First-principles data

[DFT (r2SCAN)] F8Fr3Nb (space group I-42m, tetragonal): electron density of states mass = 7.3 m_e, effective density of conduction states at 300 K = 4.9e+20 per cm³, distance to the next conduction band = 1.39 eV, hole density of states mass = 36 m_e, effective density of valence states at 300 K = 5.4e+21 per cm³, distance to the next valence band = 0.00 eV
[r2SCAN+rVV10] C16H26Co2O4P2 (space group P-1, triclinic): gap slope with pressure = -1.9 meV/GPa, theoretical gap slope with log volume = 0.02 eV, theoretical least direct gap slope with log volume = 0.02 eV, hydrostatic bulk modulus = 9.9 GPa